DFT results

HfZrO4 (Pmmn), (100) surface, 7.1 Å film; DFT-PBEsol; E_surf: 1.14 J/m^2
NiAs-type SnCu (P63/mmc), (10-10) surface, 7.1 Å film; PET-OMAD-S (machine-learned potential); E_surf: 0.88 J/m^2
B1 InP(001) surface, 16.4 Å thick layer; DFT (r2SCAN) (remark: doubtful: it includes the strain energy of another functional's geometry); E_surf: 0.46 J/m^2 [lab value: InP (F-43m): surface energy 0.86 J/m² (single crystal, (110) face, indentation bend fracture)]
InLiO (P4/mmm), (110) surface, 4.1 Å film; DFT-PBE; E_surf: 0.51 J/m^2
rhombohedral SnGe4SeTe4(11-20) surface (R3m), 8.4 Å thick layer; TPSS (remark: doubtful: it includes the strain energy of another functional's geometry); E_surf: 0.22 J/m^2
hexagonal HfVN2(11-20) surface (P-6m2), 7.1 Å thick layer; DFT-PBEsol; E_surf: 1.67 J/m^2
Heusler TiCo2Sn(110) surface (Fm-3m), 8.5 Å thick layer; DFT (r2SCAN) (remark: doubtful: it includes the strain energy of another functional's geometry); E_surf: 2.01 J/m^2
trigonal Ga2BAs3(11-20) surface (P3m1), 3.9 Å thick layer; PBE+D3(BJ) (remark: doubtful: it includes the strain energy of another functional's geometry); E_surf: 0.59 J/m^2
Al3NPSb (Cm), (010) surface, 5.4 Å film; DFT (r2SCAN); E_surf: 0.75 J/m^2
rhombohedral TaNbMo3(11-20) surface (R3m), 6.8 Å thick layer; PET-OMat-S (machine-learned potential); E_surf: 2.67 J/m^2
tetragonal perovskite SrHfO3(100) surface, 11.4 Å thick layer; DFT (r2SCAN) (remark: doubtful: it includes the strain energy of another functional's geometry); E_surf: 1.43 J/m^2
tetragonal TiRuO4(100) surface (P-421m), 4.7 Å thick layer; r2SCAN+SOC (remark: doubtful: it includes the strain energy of another functional's geometry); E_surf: 1.40 J/m^2